DFT results

Sn solutes at the coherent Σ3 (112) twin, tilt axis [1-10], in bcc Mo (substituting for Mo, 2.74 solute atoms per nm²) was studied in LAK + Landauer transport (remark: the same calculation in r2SCAN missed its lab check on pure metals' clean boundaries; may not be converged), where its specific resistance added to the clean boundary's equals 0.263 fΩ m², its specific resistance equals 0.939 fΩ m², its mean electron reflection probability equals 52.0 % and its Landauer conductance per area equals 0.5537 ×10¹⁵ S/m².
Mn in the Σ = 5 (210) symmetric tilt boundary of fcc Cu, tilt axis [001] (substituting for Cu, 3.5 solute atoms per nm²) was studied in r2SCAN + Landauer transport (remark: this method missed its lab check on pure metals' clean boundaries; what a magnetic solute adds depends strongly on the functional; may not be converged), where its specific resistance added to the clean boundary's equals 0.093 fΩ m², its specific resistance equals 0.235 fΩ m², its mean electron reflection probability equals 21.3 % and its Landauer conductance per area equals 0.9102 ×10¹⁵ S/m².